| Formula | Symmetry | Case | Functional | Calculated VBM–CBM gap [eV] |
|---|---|---|---|---|
| WMo2S6 | P-6m2, hexagonal | - | BEEF-vdW | 1.13 |
| ordered Hf0.5Ti0.5Ir2Zn | I-4m2, tetragonal | (001) biaxial strain, ε = +0.8% | GAM | 0.00 |